Calculated properties

Calculations on WSe3 (P-421m) (+1.6% biaxial strain in the (001) plane) with MACE-MPA-0+D3(BJ) (machine-learned potential) (remark: doubtful: it relaxed to a cell whose proportions differ from the given one's by over 8%) yield a volume of 30.3 Å³/atom.